| Compound | Symmetry | System | Functional | Result |
|---|---|---|---|---|
| Na₂ScSbTe₄ | No. 10 | - | GGA-PBEsol | computed minimum direct band gap 1.100 eV |
| Ga<sub>2</sub>PbSe<sub>2</sub>Te<sub>2</sub> | Cccm | lattice parameters set to BaGa<sub>2</sub>Se<sub>2</sub>Te<sub>2</sub> values | SCAN+rVV10 | computed minimum direct band gap 1.432 eV |
| NbInP<sub>2</sub>O<sub>8</sub> | C2/m | - | GGA-PBEsol | computed minimum direct band gap 1.893 eV |
| GeSiO<sub>4</sub> | Fdd2 | - | vdW-DF-cx | computed minimum direct band gap 4.063 eV |
| Ba<sub>2</sub>SiOSe<sub>3</sub> | P2<sub>1</sub>/m | - | r²SCAN | computed minimum direct band gap 2.892 eV |
| Ti2Fe2Rh2GaAl | P-4m2 | +4.5% shear strain between [100] and [001] | HSE | computed minimum direct band gap 0.900 eV; strain energy per atom 12.68 meV per atom; shear stress τ 7.116 GPa |
| C<sub>6</sub>Cl<sub>2</sub>N<sub>2</sub>S<sub>4</sub> | P2<sub>1</sub>/c | -1.2% (001) biaxial strain | r2SCAN+D4 | computed minimum direct band gap 0.969 eV |
| Ca<sub>2</sub>SOCl<sub>2</sub> | C2 | - | HSE12s | computed minimum direct band gap 4.516 eV; hole effective mass (harmonic mean over directions) 1.715 mₑ |
| SnSi<sub>2</sub>O<sub>6</sub> | C222 | under 5 GPa | HSE06@PBE | computed minimum direct band gap 5.306 eV |
| Ag<sub>2</sub>O<sub>3</sub> (silver(III) oxide) | Fdd2 | +2% (100) biaxial strain | HSE | computed minimum direct band gap 1.840 eV |
| C<sub>5</sub>H<sub>3</sub>I<sub>2</sub>N | Fmm2 | - | evGW@r2SCAN | computed minimum direct band gap 6.237 eV |
| SrAsP | Pna2<sub>1</sub> | - | GLLB-SC | computed minimum direct band gap 2.285 eV |
| KHF<sub>2</sub> (potassium bifluoride) | C2/m | lattice parameters set to TlHF<sub>2</sub> values | LC-ωPBE | computed minimum direct band gap 13.72 eV |
| Ba<sub>3</sub>SSe<sub>2</sub> | P-3m1 | +1% (11-20) biaxial strain | GW (G₀W₀@r2SCAN) | computed minimum direct band gap 3.649 eV |
| MgCdHg2S4 | P3m1 | - | HSE | computed minimum direct band gap 1.091 eV |
| GeH4 | P212121 | - | HSE | computed minimum direct band gap 7.223 eV |